DFT results

With r2SCAN molecular dynamics, we obtain for one impact of a neutral 25 eV Kr atom on Mo(110), with half a layer of O in threefold hollows (2×1) (incident along the normal, aimed at a point 0.1 Å from the highest Mo atom, on a line that passes 1.77 Å from O 1.1 Å above the top and 1.78 Å from O 1.1 Å above the top, slab at 0 K, depths below the host's highest atom, negative above it) (remark: one trajectory, not a mean) a projectile KE after 63.2 fs of 2.59 eV, a projectile KE after 87.2 fs of 2.98 eV, a projectile KE after 111.2 fs of 3.12 eV, a projectile KE after 135.2 fs of 3.09 eV, a projectile KE after 183.2 fs of 3.23 eV and a projectile KE after 207.2 fs of 3.24 eV.

Calculations on one impact of a neutral 50 eV Ar atom on Si(100)-(2×1):F with one F per dimer Si atom (incident along the normal, on a line that passes 1.28 Å from F 1.5 Å above the top and 1.26 Å from Si at the top, slab at 0 K, depths below the host's highest atom, negative above it) with r2SCAN molecular dynamics (remark: one trajectory, not a mean) yield a projectile KE after 0.8 fs of 50.02 eV, a projectile KE after 5 fs of 49.92 eV, a projectile KE after 9.2 fs of 48.90 eV, a projectile KE after 13.5 fs of 44.35 eV, a projectile KE after 18.1 fs of 38.71 eV and a projectile KE after 22.9 fs of 36.64 eV.

With r2SCAN molecular dynamics, we obtain for one impact of a neutral 50 eV Ar atom on unsupported monolayer graphene (incident along the normal, on a line that passes 1.10 Å from C at the top and 1.11 Å from C at the top, slab at 0 K, depths below the host's highest atom, negative above it) (remark: one trajectory, not a mean) a projectile KE after 0.8 fs of 50.02 eV, a projectile KE after 5 fs of 49.61 eV, a projectile KE after 9.2 fs of 46.55 eV, a projectile KE after 13.5 fs of 35.38 eV, a projectile KE after 16.3 fs of 25.38 eV and a projectile KE after 19.4 fs of 15.99 eV.

Calculations on one impact of a neutral 15 eV Ar atom on single layer of WSe₂ (incident along the normal, aimed at a point 0.1 Å from the highest atom, which is Se, on a line that passes 0.10 Å from Se at the top and 1.81 Å from W 1.7 Å below the top, slab at 0 K, depths below the host's highest atom, negative above it) with r2SCAN molecular dynamics (remark: one trajectory, not a mean) yield a projectile KE after 1.3 fs of 15.01 eV, a projectile KE after 8.9 fs of 14.93 eV, a projectile KE after 16.6 fs of 14.10 eV, a projectile KE after 25 fs of 9.26 eV, a projectile KE after 31.4 fs of 2.34 eV and a projectile KE after 49.9 fs of 2.09 eV.

Calculations on one impact of a neutral 50 eV Ar atom on freestanding 1L h-BN (incident at 75° from the normal, on a line that passes 1.75 Å from N at the top and 1.78 Å from B at the top, slab at 0 K, depths below the host's highest atom, negative above it) with r2SCAN molecular dynamics (remark: one trajectory, not a mean) yield a projectile KE after 0.8 fs of 50.03 eV, a projectile KE after 5 fs of 50.03 eV, a projectile KE after 9.2 fs of 49.99 eV, a projectile KE after 13.4 fs of 49.92 eV, a projectile KE after 17.6 fs of 49.82 eV and a projectile KE after 21.8 fs of 49.63 eV.